First-principles data

At the PBE0-D3(BJ)//ωB97X-D3(BJ) level, the gas-phase ion-pair formation e⁻ + W(CO)5(NH3) → W(CO)4(NH3)⁻ + CO⁺ + e⁻ (remark: not checked against measurements) shows a reaction threshold energy from thermochemistry at 0 K of 14.57 eV.
At the CCSD(T)//ωB97X-D3(BJ) level, the gas-phase ion-pair formation e⁻ + SiH3(NEtMe) → SiH2(NEtMe)⁺ + H⁻ + e⁻ (remark: not checked against measurements) shows a reaction threshold energy from thermochemistry at 0 K of 9.23 eV.
According to ωB97M-V//ωB97X-D3(BJ), the gas-phase dissociative ionization e⁻ + AlH(SH) → Al(SH) + H⁺ + 2 e⁻ (remark: not checked against measurements) has a reaction threshold energy from thermochemistry at 0 K of 15.08 eV.
At the PBE0-D3(BJ)//ωB97X-D3(BJ) level, the gas-phase ion-pair formation e⁻ + GaCl(NMe2)2 → GaCl(NMe2)⁻ + NMe2⁺ + e⁻ (remark: not checked against measurements; a ground state's spin is unsure; the ion is taken intact, though it has a lower isomer) shows a reaction threshold energy from thermochemistry at 0 K of 9.36 eV.
According to PBE0-D3(BJ)//ωB97X-D3(BJ), the gas-phase dissociative electron attachment e⁻ + IrCl2(NH2) → IrCl2⁻ + NH2 (remark: not checked against measurements) has a reaction threshold energy from thermochemistry at 0 K of -0.24 eV.
According to ωB97M-V//ωB97X-D3(BJ), the gas-phase ion-pair process e⁻ + Nb(SH)$_4$ → Nb(SH)$_3$⁺ + SH⁻ + e⁻ (remark: not checked against measurements) has a reaction threshold energy from thermochemistry at 0 K of 8.58 eV.
According to PBE0-D3(BJ)//ωB97X-D3(BJ), the gas-phase dissociative ionization e⁻ + GaCl2Br → GaCl2⁺ + Br + 2 e⁻ (remark: not checked against measurements) has a reaction threshold energy from thermochemistry at 0 K of 11.69 eV.
At the CCSD(T)//ωB97X-D3(BJ) level, the gas-phase dissociative ionization e⁻ + ZnMe2(NH3) → ZnMe(NH3)⁺ + CH3 + 2 e⁻ (remark: not checked against measurements) shows a reaction threshold energy from thermochemistry at 0 K of 8.16 eV.